HISS run on As dangling bond (backed by two Ga and one As) near the interface of Al2O3 on As-terminated GaAs(001), 1.6 Å into the GaAs from interface 2, the lower As-terminated (001) face of GaAs against Al2O3, total charge 0, reaction: As• + H2 → As-H + H (remark: one path at one site in one model; the bonds that change differ from those named; the released atom ends up bonded, not free; not checked against measurements) finished: backward barrier = 0.50 eV
HSE06 hybrid DFT run on regular Si-Si bond site in the near-interface region of SiO2 on (001)-oriented Si0.5Ge0.5 pseudomorphically strained to Si, 1.6 Å into the Si0.5Ge0.5 from interface 1, total charge 0, reaction: Si-Si + HF → Si-F + H-Si (remark: one path at one site in one model; the products have a lower arrangement; not checked against measurements) finished: backward barrier = 1.72 eV, E_FS − E_IS = 0.34 eV
r2SCAN meta-GGA run on O vacancy near the interface of m-HfO2(001) on a-SiO2, 0.7 Å into the monoclinic HfO2 from interface 1, total charge +1, reaction: H in the O vacancy → the vacancy + H on a nearby anion (remark: one path at one site in one model; the end is hardly a minimum; not checked against measurements) finished: backward barrier = 0.02 eV, E_FS − E_IS = 3.55 eV
RPBE run on O vacancy near the amorphous Al2O3/amorphous In3GaZn2O8 interface, 2.6 Å into the amorphous In3GaZn2O8 from interface 1, total charge 0, reaction: the O vacancy + H2 → 2 H on its cations (remark: one path at one site in one model; not checked against measurements) finished: backward barrier = 0.70 eV
RPBE//r²SCAN+rVV10 run on F-terminated α-cristobalite SiO2(101) (4.9 F nm⁻²), etch step (*O)SiF3 + HF(g) + H2O(g) → *OH + H2O(g) + SiF4(g) (HF breaking the last Si-O back bond, with H2O as the proton's relay; once the site has reacted with 2 HF), cell area 1.63 nm² (remark: r2SCAN+rVV10 missed its lab check on barriers; a higher saddle may lie on the way; the saddle covers only a later part of the step; the saddle covers only part of the step) finished: activation energy of the reverse reaction starting from the adsorbed products = 1.39 eV
HSE06 hybrid DFT run on O vacancy near the interface of Al2O3 on cation-terminated In0.5Ga0.5As(001), 0.1 Å into the In0.5Ga0.5As from interface 1, the upper cation-terminated (001) face of In0.5Ga0.5As against Al2O3, total charge +2, reaction: H in the O vacancy + H on a nearby anion → the vacancy + H2 (remark: one path at one site in one model; the products have a lower arrangement; not checked against measurements) finished: backward barrier = 0.14 eV, E_FS − E_IS = 1.36 eV
HSE06 hybrid DFT run on O vacancy near the amorphous HfO2/amorphous In3GaZn2O8 interface, 6.4 Å into the amorphous In3GaZn2O8 from interface 1, total charge +2, reaction: H in the O vacancy + H on a nearby anion → the vacancy + H2 (remark: one path at one site in one model; not checked against measurements) finished: backward barrier = 0.78 eV
ωB97M-V//r²SCAN+rVV10 run on (0001) surface of β-Si3N4 covered by 6.0 NH2 and 6.0 NH per nm², reaction N-H* + N-Si(SiCl3)Cl2* → (N)2Si(SiCl3)Cl* + HCl (later ligand exchange; following N-H* + Si2Cl6 → N-Si(SiCl3)Cl2* + HCl; the grafted Si is bonded to one NH of the surface; SiCl3 = trichlorosilyl), 1.50 nm² supercell (remark: r2SCAN+rVV10 missed its lab check on barriers; may be largely strain; other bonds change too; the saddle may be that of another motion) finished: reverse reaction barrier relative to the adsorbed product state = 0.76 eV, overall reaction barrier, maximum energy rise from any state to a subsequent state, including product desorption = 1.78 eV
HSE06 hybrid DFT run on a regular Hf-O bond near the interface of amorphous HfO2 on amorphous InGaZn4O7, 0.9 Å into the amorphous HfO2 from interface 1, total charge 0, reaction: Hf-O + H2 → Hf-H + H-O (remark: one path at one site in one model; not checked against measurements) finished: backward barrier = 0.94 eV
HSE06-D3(BJ)//r²SCAN+rVV10 run on Si0.5Ge0.5(100)-(2×1):Cl (one Cl per dimer atom), etch step (*Ge)SiCl3 → *GeCl + SiCl2(g) (SiCl2 leaving; once the site has reacted with 2 Cl2), at the Si that starts bonded to Cl at 2.07, Cl at 2.07, Cl at 2.08, Cl at 2.69 and Ge at 2.55 Å, whose 2.07 Å bond breaks, whose 2.55 Å bond breaks, 1.22 nm² cell (remark: r2SCAN+rVV10 missed its lab check on barriers; includes the strain of a crowded layer; may include the relief of strain in an etched pit; one random arrangement of the alloy; other bonds change too) finished: activation energy of the reverse reaction starting from the adsorbed products = 0.23 eV
rev-vdW-DF2//r²SCAN+rVV10 run on (111)B-oriented GaAs with a clean 2×2 surface, reaction Ga(CH3)3(g) → Ga(CH3)2* + CH3* (dissociative adsorption) at two atoms of one trimer (bare As and bare As), 1.66 nm² supercell (remark: r2SCAN+rVV10 missed its lab check on barriers; other bonds change too) finished: reverse activation barrier E_a(rev) = 0.64 eV
r2SCAN meta-GGA run on dangling bond on a silicon atom with two nitrogen and one oxygen nearest neighbors, in the vicinity of the Si4O5N2/Si(001) interface, 1.9 Å into the amorphous Si4O5N2 from interface 1, total charge 0, reaction: Si• + NH3 → Si-NH2 + H (remark: one path at one site in one model; the bonds that change differ from those named; the released atom ends up bonded, not free; not checked against measurements) finished: backward barrier = 1.18 eV
HSE06 hybrid DFT run on host-network oxygen near the interface of a-InGaZnO4 covered by a-Al2O3, 0.4 Å into the amorphous Al2O3 from interface 2, total charge +1, reaction: O-H → H on another O, sought towards the channel's middle (remark: one path at one site in one model; not checked against measurements) finished: backward barrier = 0.88 eV
r²SCAN+rVV10 run on adsorbate-free RuAl(110), etch step CCl4(g) → CCl3 (on 1 Ru) + Cl (on 1 Ru), where the CCl3 is held only through its Cl, with no bond from its C to the surface (CCl4 breaking its C-Cl bond), 1.00 nm² supercell (remark: not checked against measurements; a far lower form of the product probably exists; its electronic state is in doubt; r2SCAN+rVV10's magnetism here may be an artefact; the product is barely a minimum) finished: barrier height for the reverse reaction = 0.03 eV
r²SCAN+rVV10 run on Ga dangling bond back-bonded to three N atoms near the SiO2/GaN(1-100) interface, 0.7 Å into the GaN from interface 1, total charge 0, reaction: Ga• + H2 → Ga-H + H (remark: one path at one site in one model; the end was held apart, and is no minimum; a doubtful saddle; no saddle lies above both ends; not checked against measurements) finished: backward barrier = 0.00 eV
LC-ωPBE run on N DB with three Ga back bonds near the Si3N4/GaN interfaces on the polar faces, 0.9 Å into the GaN from interface 2, the N face, (000-1), of GaN against Si3N4, total charge 0, reaction: N• + H2 → N-H + H (remark: one path at one site in one model; the released atom ends up bonded, not free; an end point may not be fully relaxed; more than one step, with one saddle converged; the path dips below its end; not checked against measurements) finished: backward barrier = 0.96 eV